| Compound | System | Functional | Remark | net Mo GPC at 100 °C [atoms/nm²] |
|---|---|---|---|---|
| thermal ALD of molybdenum films on Mo(110) from MoO₂Cl₂, with (CH₃)₂NNH₂ as the second reactant | doses: 10 Pa for 2 s then 100 Pa for 10 s, with 5 s purges | a mean-field microkinetic model on r2SCAN+rVV10//rev-vdW-DF2 (worse than guessing on published processes) | this model missed its lab check; saturation is unsure, as dense layers rebuild the surface; no growth of Mo; that may be false, as this functional puts deposition too far uphill; not yet steady | 0.0056 |